DFT results

| crystal | symmetry | system | method | remark | EA [eV] |
|---|---|---|---|---|---|
| InGaPAs (11-20) surface | P3m1, #156 | 4.1 Å film | HSE06@PBE | - | 3.42 |
| orthorhombic SrHfO3 (001) surface | Pnma, #62 | 5.7 Å film | DFT (PBEsol) | - | 2.04 |
| Sn2GeS5Se | - | two-dimensional structure | DFT (PBE) | doubtful | 5.48 |
| CdSe2O5 (001) surface | C2/c, #15 | 10.4 Å film | DFT (PBEsol) | - | 3.47 |